Calculated properties

r²SCAN+rVV10 run on BaInN in C2/m finished: product of resistivity and electron mean free path along the least favourable axis = 138 ×10⁻¹⁶ Ω m²